Calculations on Cu2ZrGeO6 (Ibca) with DFT (r2SCAN) yield a ΔHf of -1.85 eV per atom.

Calculations on Mn₂RhGe (I4̄m2, No. 119) with DFT (r2SCAN) yield a ΔHf of -0.40 eV per atom.